[PET-OMAD-S (machine-learned potential)] NbWSi4 [Amm2, orthorhombic], (010) plane strained biaxially by -1.2%: strain energy = 4.689 meV per atom, direction-averaged in-plane stress σ_ip (positive for tension) = -5.140 GPa
[PBE] GeSe, two-dimensional crystal, under an in-plane biaxial strain of +0.5%: strain energy = 0.165 meV per atom, average in-plane stress σ_2D (+ tensile, − compressive) = 0.203 N/m